r2SCAN predicts that cubic intermetallic TmCu₄Ag (No. 216) has a wavelength (dip in reflectance) of 740 nm and a reflectance (dip in reflectance) of 49 %. r2SCAN predicts that tetragonal intermetallic TiFeAl₅ (No. 123) has a wavelength (dip in reflectance) of 510 nm and a reflectance (dip in reflectance) of 44 %. r2SCAN gives hexagonal intermetallic ScGa₃ (No. 194) a wavelength (dip in reflectance) of 660 nm and a reflectance (dip in reflectance) of 62 %. r2SCAN predicts that Ba3Au3Zn8 (Immm) has a wavelength (dip in reflectance) of 490 nm and a reflectance (dip in reflectance) of 47 %. r2SCAN+rVV10 gives SrAu2Sb2 (P4/nmm) a wavelength (dip in reflectance) of 410 nm and a reflectance (dip in reflectance) of 46 %. r2SCAN predicts that hexagonal Sc₄SiN₃ (No. 194) has a wavelength (dip in reflectance) of 500 nm and a reflectance (dip in reflectance) of 32 %. r2SCAN predicts that hexagonal intermetallic YZnIn (No. 186) has a wavelength (dip in reflectance) of 410 nm and a reflectance (dip in reflectance) of 46 %. r2SCAN predicts that Mg2AgAu (P4/mmm) has a wavelength (dip in reflectance) of 490 nm and a reflectance (dip in reflectance) of 76 %. r2SCAN gives hexagonal intermetallic CaRh₂Zn₃ (No. 191) a wavelength (dip in reflectance) of 450 nm and a reflectance (dip in reflectance) of 44 %. r2SCAN predicts that ScAg2Sn (Pmmn) has a wavelength (dip in reflectance) of 390 nm and a reflectance (dip in reflectance) of 40 %. r2SCAN gives tetragonal intermetallic Y₅Ru₄Zn (No. 123) a wavelength (dip in reflectance) of 420 nm and a reflectance (dip in reflectance) of 37 %. r2SCAN gives hexagonal titanium sulfide Ti₃S₄ (No. 176) a wavelength (dip in reflectance) of 550 nm and a reflectance (dip in reflectance) of 33 %. r2SCAN predicts that Sc4HfRh5 (P4/mmm) has a wavelength (dip in reflectance) of 440 nm and a reflectance (dip in reflectance) of 29 %. r2SCAN gives tetragonal intermetallic MgMnPt₆ (No. 123) a wavelength (dip in reflectance) of 550 nm and a reflectance (dip in reflectance) of 58 %. r2SCAN predicts that orthorhombic intermetallic BaCa₂Au₄ (No. 71) has a wavelength (dip in reflectance) of 630 nm and a reflectance (dip in reflectance) of 49 %. r2SCAN gives tetragonal intermetallic TaPdPtCu (No. 119) a wavelength (dip in reflectance) of 650 nm and a reflectance (dip in reflectance) of 49 %.